compound	space group	system	functional	remark	result
MnTiF6	P-1	-	PET-OMat-S (machine-learned potential)	-	highest zone-centre vibration of the computed cell 616.6 cm⁻¹
CaRhSn<sub>5</sub>	P4/mmm	-	SevenNet-l3i5 (machine-learned potential)	without LO-TO splitting	top optical phonon 155 cm⁻¹
ZnPtSb	F-43m	-	HSE06	-	computed band gap 0.00 eV
Sr<sub>2</sub>ScAlO<sub>6</sub>	Fm-3m	-	PBEsol	-	Poisson's ratio (Hill average) 0.307; longitudinal speed of sound in a polycrystal 7.048 km/s; transverse speed of sound in a polycrystal 3.717 km/s; elastic Debye temperature 538.8 K
Ba<sub>10</sub>SrLa	I4/mmm	-	PBEsol	-	density of states within about 0.4 eV of the Fermi level 1.483 states/eV per atom
AgMnO<sub>2</sub>	C2/m	under biaxial strain of +1% in the (100) plane	optB86b-vdW+SOC	not the ground state	density of states within about 0.2 eV of the Fermi level 0.127 states/eV per atom; largest spin moment on one atom 3.611 μB; largest orbital moment on one atom, in size 0.006 μB
YZrNi<sub>4</sub>Al<sub>2</sub>	P-6m2	lattice parameters set to ScZrNi<sub>4</sub>Al<sub>2</sub> values	HSE12s+SOC	-	density of states within about 0.2 eV of the Fermi level 0.560 states/eV per atom
Ga<sub>2</sub>Te<sub>3</sub>	Cc	-	HSE12	-	computed smallest direct gap 1.685 eV
B2 CoAl	-	under biaxial strain of +1% in the (111) plane	LDA	without LO-TO splitting	top optical phonon 356 cm⁻¹
GaTaO<sub>4</sub>	C2/m	-	LDA	doubtful: it includes the strain energy of another functional's geometry	energy of formation -2.77 eV per atom
TiTaSi<sub>4</sub>	F222	-	HSE06	-	computed band gap 0.00 eV
Ru2GaP	P4/mmm	-	PBEsol+DMFT	-	largest lasting moment of a d shell in the paramagnet 0.008 μB; largest instantaneous moment of a d shell 1.459 μB; mass enhancement of the quasiparticles 1.089
In<sub>2</sub>Ge<sub>2</sub>S<sub>7</sub>	C2/m	-	r²SCAN	doubtful: it relaxed to a cell whose proportions differ from the given one's by over 8%	energy of formation -0.37 eV per atom
LiZrPtGa	F-43m	-	MS-B86bl	-	volume 15.7 Å³ per atom
In7NP3As3	R3m	-	PBEsol	without LO-TO splitting	top optical phonon 492 cm⁻¹
SnSi<sub>2</sub>Ge<sub>3</sub>	I-4m2	uniaxial strain ∥ [001]: +2%	r²SCAN-L	-	energy relative to the unstrained cell 0.565 meV/atom; uniaxial stress, positive in tension 1.949 GPa